DFT results

compound; symmetry; case; functional; result
tetragonal Fe₆Sc₂N; P4/mmm; -; DFT-r2SCAN; "DOS near EF (about ±0.2 eV) 0.478 states/eV per atom; spin polarisation near the Fermi level -60.80 %; maximum local spin moment 2.539 μB"
Zr3GeO; Cmcm; -; DFT (LDA); DOS near EF (about ±0.2 eV) 0.407 states/eV per atom
monoclinic Sr₄Ga₂Ge₂BiAs; Pm; -; DFT-r2SCAN; DOS near EF (about ±0.2 eV) 0.247 states/eV per atom
tetragonal MgY₂Ni₄Si₃; P4̄m2; ε_biax = +1.5% in the (110) plane, all other strains zero; revTPSS; DOS near EF (about ±0.2 eV) 0.683 states/eV per atom
HfPd3Si5; Imm2; -; DFT-r2SCAN; DOS near EF (about ±0.2 eV) 0.310 states/eV per atom
tetragonal Sc₃CoPt₂; P4/mmm; pressure: 8 GPa; DFT (LDA); DOS near EF (about ±0.2 eV) 0.647 states/eV per atom
orthorhombic Ti₅Cr; Cmmm; +4.5% [001]/[010] shear strain; rMS-RPBEl; DOS near EF (about ±0.2 eV) 1.179 states/eV per atom
L10 TiRh; -; -2% (001) biaxial strain; DFT-PBEsol; "DOS near EF (about ±0.2 eV) 1.170 states/eV per atom; ⟨vF⟩ 3.884 10⁵ m/s; average in-plane stress (tensile positive) -6.791 GPa"
Ag3Pd2Sn; C2; at 10 GPa; DFT-PBEsol; DOS near EF (about ±0.2 eV) 0.327 states/eV per atom
cubic TiRhCoCd; F4̄3m; -; DFT-HSE06; "DOS near EF (about ±0.2 eV) 0.121 states/eV per atom; polycrystalline shear modulus in the Voigt-Reuss-Hill approximation 81.50 GPa; polycrystalline Young's modulus (Hill) 213.3 GPa; elastic stiffness coefficient c11 279.6 GPa; elastic stiffness coefficient c12 138.6 GPa; elastic stiffness coefficient c44 89.78 GPa"
monoclinic Lu₆TeSSe; Cm; -; mBEEF; DOS near EF (about ±0.2 eV) 0.622 states/eV per atom
trigonal Mo₂CrTaN₄; P3̄m1; in the Mo₂CrRuN₄ lattice; TM; DOS near EF (about ±0.2 eV) 0.452 states/eV per atom